First-principles data

PET-OMAD-S (machine-learned potential) predicts that CsCuC2 [P42/mmc] has a volume of 27.2 A^3/atom.
DFT (PBEsol) predicts that trigonal GaIn2PAs2 [P3m1] has a volume of 25.4 A^3/atom.
r²SCAN+rVV10 predicts that Ti2WAl5 [Pmm2] has a volume of 15.4 A^3/atom.
HSE12 predicts that cubic AlTi [Fd-3m] (remark: doubtful) has a volume of 16.4 A^3/atom.
PET-MAD-S 1.6 (machine-learned potential) gives Hg3S2Se [Imm2] a volume of 27.3 A^3/atom.
PBEsol+D3 predicts that rhombohedral Zn3Ca2STe4 [R3m] has a volume of 30.7 A^3/atom.
DFT (r2SCAN) gives orthorhombic BaSi6N8O [Imm2] (-3.6% (001) biaxial strain) a volume of 11.3 A^3/atom.
PET-OMat-S (machine-learned potential) gives IrNi3 [Pm-3m] a volume of 11.8 A^3/atom.
rMS-RPBEl predicts that BaMg2Se2S [Imm2] has a volume of 26.1 A^3/atom.
hybrid DFT (HSE06) gives orthorhombic AlNiSc2 [Pmm2] a volume of 17.9 A^3/atom.
CHGNet 0.3.0 (machine-learned potential) predicts that orthorhombic SnSi3 [Imm2] (uniaxially strained by +0.8% along [001]) has a volume of 23.9 A^3/atom.
hybrid DFT (HSE06) predicts that CuIn4Sb4S [R3m] has a volume of 31.6 A^3/atom.